Computed values

Formula  System  Method  Remark  Result
gas-phase reaction GaH2(NH2) → GaH(NH2) + H  -  ωB97M-V//PBE0-D3(BJ)  not checked against measurements  bond dissociation enthalpy at 298 K 343.4 kJ/mol; Gibbs free energy change of the reaction at 298 K and 1 bar 306 kJ/mol; Gibbs free energy change of the reaction at 500 K and 1 bar 280 kJ/mol; Gibbs free energy change of the reaction at 700 K and 1 bar 254 kJ/mol
the gas-phase reaction ReO3F → ReO3 + F  -  PBE0-D3(BJ)  -  bond dissociation enthalpy at 298 K 515.4 kJ/mol; entropy of reaction at 298 K and 1 bar 147 J/(mol K)
gas-phase reaction MoO2Cl2(OH2) → MoO2Cl2 + H2O  -  PBE0-D3(BJ)  this method missed its lab check  bond dissociation enthalpy at 298 K 30.0 kJ/mol; entropy of reaction at 298 K and 1 bar 133 J/(mol K)
the gas-phase reaction PdMe2(tmeda) → PdMe(tmeda) + Me  tmeda: tetramethylethylenediamine  ωB97M(2)//PBE0-D3(BJ)  not checked against measurements  bond dissociation enthalpy at 298 K 271.3 kJ/mol
gas-phase reaction GaMe2(OSiMe3) → GaMe2 + OSiMe3  -  r2SCAN-D4//PBE0-D3(BJ)  not checked against measurements  bond dissociation enthalpy at 298 K 449.7 kJ/mol
gas-phase reaction Mo(iPr)F5 → MoF5 + iPr  -  CCSD(T)//PBE0-D3(BJ)  -  bond dissociation enthalpy at 298 K 122.1 kJ/mol
gas-phase reaction YCl2(OiPr) → YCl2 + OiPr  -  CCSD(T)//PBE0-D3(BJ)  not checked against measurements  bond dissociation enthalpy at 298 K 505.9 kJ/mol
gas-phase reaction PtMe2(PMe3)2 → PtMe(PMe3)2 + Me  -  ωB97M(2)//PBE0-D3(BJ)  not checked against measurements  bond dissociation enthalpy at 298 K 293.8 kJ/mol
gas-phase reaction Bi(NHMe)3 → Bi(NHMe)2 + NHMe  -  CCSD(T)//PBE0-D3(BJ)  not checked against measurements  bond dissociation enthalpy at 298 K 219.7 kJ/mol
the gas-phase reaction SnMe3(CH2tBu) → SnMe3 + CH2tBu  -  ωB97M-V//PBE0-D3(BJ)  -  bond dissociation enthalpy at 298 K 283.7 kJ/mol; Gibbs free energy change of the reaction at 298 K and 1 bar 226 kJ/mol; Gibbs free energy change of the reaction at 500 K and 1 bar 185 kJ/mol; Gibbs free energy change of the reaction at 700 K and 1 bar 145 kJ/mol
the gas-phase reaction RhH(PF3)4 → RhH(PF3)3 + PF3  -  ωB97M-V//PBE0-D3(BJ)  not checked against measurements  bond dissociation enthalpy at 298 K 123.6 kJ/mol; Gibbs free energy change of the reaction at 298 K and 1 bar 63 kJ/mol; Gibbs free energy change of the reaction at 500 K and 1 bar 19 kJ/mol; Gibbs free energy change of the reaction at 700 K and 1 bar -24 kJ/mol
gas-phase reaction Nb(NtBu)(NEt2)3 → Nb(NtBu)(NEt2)2 + NEt2  -  ωB97M(2)//PBE0-D3(BJ)  not checked against measurements  bond dissociation enthalpy at 298 K 353.9 kJ/mol
gas-phase reaction La(tBu)Cl2 → LaCl2 + tBu  -  PBE0-D3(BJ)  not checked against measurements  bond dissociation enthalpy at 298 K 236.9 kJ/mol; entropy of reaction at 298 K and 1 bar 177 J/(mol K)
gas-phase reaction AsH2I → AsH2 + I  -  ωB97M-V//PBE0-D3(BJ)  -  bond dissociation enthalpy at 298 K 187.9 kJ/mol; Gibbs free energy change of the reaction at 298 K and 1 bar 153 kJ/mol; Gibbs free energy change of the reaction at 500 K and 1 bar 129 kJ/mol; Gibbs free energy change of the reaction at 700 K and 1 bar 105 kJ/mol
gas-phase reaction ZrCl3(OEt) → ZrCl3 + OEt  -  PBE0-D3(BJ)  not checked against measurements  bond dissociation enthalpy at 298 K 468.9 kJ/mol; entropy of reaction at 298 K and 1 bar 175 J/(mol K)
gas-phase reaction Ge(OiPr)4 → Ge(OiPr)3 + OiPr  -  PBE0-D3(BJ)  not checked against measurements  bond dissociation enthalpy at 298 K 371.8 kJ/mol; entropy of reaction at 298 K and 1 bar 216 J/(mol K)
the gas-phase reaction WF5Br → WF5 + Br  -  ωB97M(2)//PBE0-D3(BJ)  -  bond dissociation enthalpy at 298 K 253.0 kJ/mol
gas-phase reaction Te(NEtMe)2 → Te(NEtMe) + NEtMe  -  ωB97M-V//PBE0-D3(BJ)  not checked against measurements  bond dissociation enthalpy at 298 K 169.9 kJ/mol; Gibbs free energy change of the reaction at 298 K and 1 bar 107 kJ/mol; Gibbs free energy change of the reaction at 500 K and 1 bar 63 kJ/mol; Gibbs free energy change of the reaction at 700 K and 1 bar 21 kJ/mol
gas-phase reaction MoEt4 → MoEt3 + Et  -  CCSD(T)//PBE0-D3(BJ)  -  bond dissociation enthalpy at 298 K 248.6 kJ/mol
the gas-phase reaction MoF3(OH)2 → MoF2(OH)2 + F  -  ωB97M(2)//PBE0-D3(BJ)  -  bond dissociation enthalpy at 298 K 433.7 kJ/mol
gas-phase reaction Ga(nacnac)3 → Ga(nacnac)2 + nacnac  nacnac: N,N'-dimethyl-2,4-pentanediiminato  r2SCAN-D4//PBE0-D3(BJ)  not checked against measurements; the program warned about an electronic state  bond dissociation enthalpy at 298 K 256.4 kJ/mol
gas-phase reaction CdH → Cd + H  -  PBE0-D3(BJ)  -  bond dissociation enthalpy at 298 K 79.7 kJ/mol; entropy of reaction at 298 K and 1 bar 70 J/(mol K)
gas-phase reaction SiMe3(NSi2H6) → SiMe3 + NSi2H6  NSi2H6: disilylamido  PBE0-D3(BJ)  not checked against measurements  bond dissociation enthalpy at 298 K 464.8 kJ/mol; entropy of reaction at 298 K and 1 bar 199 J/(mol K)
gas-phase reaction Zr(MeCp)Me3 → Zr(MeCp)Me2 + Me  -  r2SCAN-D4//PBE0-D3(BJ)  not checked against measurements  bond dissociation enthalpy at 298 K 282.5 kJ/mol